C4H14Cl2CoN2O6 in P2_1/c, no. 14 by PBEsol (remark: without LO-TO splitting) -> highest zone-center phonon frequency 3418 cm-1
InPd2Hf in P4/mmm, no. 123, (001) biaxial strain, ε∥ = +1.6%, ε⊥ = 0 by r2SCAN (remark: without LO-TO splitting) -> highest zone-center phonon frequency 158 cm-1